## baddeleyite-type HfO2, Hf-site Li, charge -1, atom: Hf with 6 O at 2.04 to 2.20 Å, 3.7 Å from the defect
r²SCAN results
QTAIM atomic charge of Hf in the ground state: 2.61 e
change in Hf Bader charge relative to the perfect crystal: -0.04 e

## β-Si3N4(0001) with 6.0 NH2 and 6.0 NH per nm², Hf atom (in C6H18HfN3; bonded to 3 N, and to 2 N of the surface) of the adsorbed product of the step N-H* + HfCp(NMe2)3 → N-Hf(NMe2)3* + CpH, coverage 0.67 per nm²
r2SCAN on r2SCAN+rVV10 geometries results
remark: the product may have lower forms
atoms-in-molecules (AIM) charge on Hf in the ground state: 2.40 e
Bader charge on Hf in the core-hole state, including the charge of the hole: 2.39 e
gain in QTAIM electron population of the adsorbate due to the core hole (exaggerates the charge transfer): 0.33